Computed values

When the reaction Ge2H6(g) + H* → GeH3* + GeH4(g) (exchange with a surface group; the molecule's Ge atom gives one of its own H atoms to the leaving group, and takes the surface's) at a surface Si atom on H-terminated Si(001)-(2×1) under +1.5% in-plane strain (periodic surface cell, 2.44 nm²) is calculated with r²SCAN+rVV10, the formed Ge-Si bond length in the final state (FS) is 2.37 angstrom and the formed Ge-H bond length in the final state (FS) is 1.53 angstrom. We ran transition-state theory on RPBE with r²SCAN+rVV10's prefactor on a single Co adatom on one layer of pseudomorphic Cu on Ru(0001) (remark: not checked against measurements; the added element's arrangement is assumed; the prefactor is assumed, and may be tenfold off) and found that its rate per path of the adatom exchange mechanism with a surface-layer atom at 25 °C is 120000 s⁻¹, its rate per path of the adatom exchange mechanism with a surface-layer atom at 100 °C is 3.5e+06 s⁻¹, its rate per path of the adatom exchange mechanism with a surface-layer atom at 250 °C is 1.7e+08 s⁻¹ and its rate per path of the adatom exchange mechanism with a surface-layer atom at 400 °C is 1.4e+09 s⁻¹.